Simulation summary

## gas-phase protolytic ligand exchange between ScBr<sub>3</sub> and HN(CH<sub>3</sub>)<sub>2</sub> forming Sc(N(CH<sub>3</sub>)<sub>2</sub>)Br<sub>2</sub> and HBr
PBE0-D3(BJ)//ωB97X-D3(BJ) results
remark: the same calculation in ωB97M-V missed its lab check on transition metals' reaction enthalpies
reaction enthalpy at 298 K: 77.1 kJ/mol

## vapor-phase protonolysis of Mo(N(CH<sub>3</sub>)<sub>2</sub>)4 with HI, yielding Mo(N(CH<sub>3</sub>)<sub>2</sub>)3I + HN(CH<sub>3</sub>)<sub>2</sub>
PW6B95-D3(BJ)//ωB97X-D3(BJ) results
remark: the same calculation in ωB97M-V missed its lab check on transition metals' reaction enthalpies
reaction enthalpy at 298 K: -78.1 kJ/mol

## the gas-phase protolysis MoHCp2F + HF → MoCp2F2 + H2
PW6B95-D3(BJ)//ωB97X-D3(BJ) results
remark: the same calculation in ωB97M-V missed its lab check on transition metals' reaction enthalpies
reaction enthalpy at 298 K: -17.3 kJ/mol

## the gas-phase reaction MoH2Cp2 + Si(NH2)(OSiH3)3 → MoH(NH2)Cp2 + SiH(OSiH3)3, second reactant: a molecular model of an amino group on oxide; surface modeled: silicon oxynitride
PBE0-D3(BJ)//ωB97X-D3(BJ) results
remark: not checked against measurements
reaction enthalpy at 298 K: 139.6 kJ/mol